compound	method	remark	energy penalty for substitutional occupancy by Sb relative to its most stable state there [eV]	energy of the Sb–vacancy pair on the Ru lattice sites above the Sb ground-state configuration there [eV]
Sb diffusion along the (10-12)[1-210] symmetric tilt grain boundary in hcp Ru	r2SCAN	this method missed its lab check	0.00	0.87